First-principles data

[r²SCAN+rVV10] polar Pca2₁ phase of HfO2 with 6.25 cat.% Ca and compensating vacancies on 3.12% of O sites, epitaxially strained to the (111) plane of the polar phase at +2% biaxial strain, in its own lowest-energy orientation, single Hf30Ca2O62 SQS: ECN(Ca) = 5.9, mean bond distance of Ca to its bonded neighbours = 2.322 Å, ECN(Hf) = 6.5, mean bond distance of Hf to its bonded neighbours = 2.132 Å, ECN(O) = 3.3, mean bond distance of O to its bonded neighbours = 2.138 Å